Computed values

[DFT-PBEsol] HfSi5C5Sn [P3m1, trigonal], pressure: 5 GPa: volume change = -2.829 %
[DFT-PBEsol] Si2CGe [I-42d, tetragonal]: lowest zone-center optical phonon frequency (negative if imaginary) = 146.5 cm-1
[DFT-PBE] P, sheet, -0.8% equibiaxial in-plane strain (remark: without LO-TO splitting): top zone-centre optical mode = 466 cm-1
[RPBE] In2Ga2SSe3, sheet, -0.75% biaxial strain in its plane: calculated Eg^dir = 2.111 eV
[r²SCAN+D4] Mg5Se2Te3 [Cm, monoclinic] (remark: doubtful: it includes the strain energy of another functional's geometry): E_f = -1.21 eV atom⁻¹
[PBE+D3] Cd5S4Se [R3m, rhombohedral], biaxial ε∥ = -1.6%, (10-10) plane: calculated VBM–CBM gap = 0.74 eV
[MACE-MPA-0 (machine-learned potential)] HfRuTi2O8 [C2/m, monoclinic]: lowest zone-center optical phonon frequency (negative if imaginary) = -134.3 cm-1
[HSE06@PBE] HfZrGe2O8 [I-4], +2% biaxial strain in the (100) plane: calculated Eg^dir = 5.624 eV
[DFT-PBE] HfZrS2Se2, sheet, +2% equibiaxial in-plane strain: average nearest-neighbor distance = 2.613 Å, thickness between the outermost atoms = 2.962 Å, shortest Se nearest-neighbour distance = 2.702 Å, first-shell Se bond distance (max.) = 2.730 Å
[AM05] Sc2GaN3 [I4/mmm]: calculated Eg^dir = 0.412 eV
[DFT-PBEsol] Y6ScAlN8 [C2/m, monoclinic]: average nearest-neighbor distance at the 6-coordinate Al site = 2.254 Å
[DFT (LDA)] Al3B5N8 [Cm, monoclinic]: cell parameter a = 14.96 Å, cell length b = 2.652 Å, c-axis length = 8.955 Å, crystal density = 2.320 g/cm3, average nearest-neighbor distance = 1.495 Å, conventional unit-cell parameter β = 95.45 deg
[PET-OMat-S+D3(BJ) (machine-learned potential)] InGa5P3As3 [P3m1, trigonal]: atomic volume = 22.4 Å3/atom
[GFN1-xTB (tight binding)] PtNi7Si8 [Cm], -3% uniaxial strain along [010] (remark: doubtful: it relaxed to a cell whose proportions differ from the given one's by over 8%): atomic volume = 14.1 Å3/atom
[r²SCAN+D3(BJ)] AlB2N2P [Cm, monoclinic], (001) biaxial strain, ε∥ = +1%, ε⊥ = 0: strain energy = 1.641 meV atom⁻¹, mean in-plane stress (negative in compression) = 2.494 GPa
[PET-OMat-S (machine-learned potential)] Ca2FeNbO6 [Amm2, orthorhombic] (remark: without LO-TO splitting): top zone-centre optical mode = 752 cm-1